Computed values

* BInSb<sub>2</sub> (space group #115), +2% (001) biaxial strain: PET-OMAD-S (machine-learned potential) energy relative to the unstrained cell 5.330 meV/atom, mean in-plane stress, positive in tension 1.514 GPa
* AlGa<sub>5</sub>N<sub>4</sub>P<sub>2</sub> (space group #8), +2% (001) biaxial strain: MACE-MPA-0 (machine-learned potential) energy relative to the unstrained cell 5.621 meV/atom, mean in-plane stress, positive in tension 3.123 GPa
* 24R-carborundum (space group #160), uniaxial [1-100] strain of +2.4%: PET-OMAD-S+D3(BJ) (machine-learned potential) energy relative to the unstrained cell 8.090 meV/atom, uniaxial stress, positive in tension 10.50 GPa
* Pd<sub>2</sub>Rh (space group #12), uniaxial [100] strain of -0.75%: PET-MAD-S 1.6 (machine-learned potential) energy relative to the unstrained cell 0.527 meV/atom, uniaxial stress, positive in tension -1.552 GPa
* As<sub>2</sub>CoFe (space group #31), +2.4% equibiaxial strain in (001), other strain components zero: PET-OMAD-S (machine-learned potential) energy relative to the unstrained cell 18.45 meV/atom, mean in-plane stress, positive in tension 9.004 GPa
* rock-salt sodium fluoride (space group #225), +0.75% (111) biaxial strain: PBE energy relative to the unstrained cell 0.225 meV/atom, mean in-plane stress, positive in tension 0.655 GPa
* C<sub>5</sub>Ti<sub>8</sub> (space group #166), -1.2% (0001) biaxial strain: GFN1-xTB (tight binding) energy relative to the unstrained cell 3.524 meV/atom, mean in-plane stress, positive in tension -4.496 GPa
* Ga<sub>3</sub>InSe<sub>2</sub>Te<sub>2</sub> (space group #156), +2% equibiaxial strain in (0001), other strain components zero: PBE+D3(BJ) energy relative to the unstrained cell 5.817 meV/atom, mean in-plane stress, positive in tension 1.687 GPa
* Fe2PtNi (space group P4mm), +3% uniaxial strain along [001]: MACE-MPA-0 (machine-learned potential) energy relative to the unstrained cell 7.226 meV/atom, uniaxial stress, positive in tension 5.912 GPa
* N<sub>4</sub>NbTi<sub>2</sub>V (space group #47), -1% (001) biaxial strain: GFN1-xTB (tight binding) energy relative to the unstrained cell 2.486 meV/atom, mean in-plane stress, positive in tension -4.626 GPa
* Mg3CdZn2O6 (space group P3m1), -2% biaxial strain in the (0001) plane: SevenNet-l3i5 (machine-learned potential) energy relative to the unstrained cell 5.743 meV/atom, mean in-plane stress, positive in tension -3.624 GPa
* AuCuSn<sub>2</sub> (space group #164), uniaxial [0001] strain of -1.5%: PET-OMAD-S (machine-learned potential) energy relative to the unstrained cell 1.447 meV/atom, uniaxial stress, positive in tension -1.581 GPa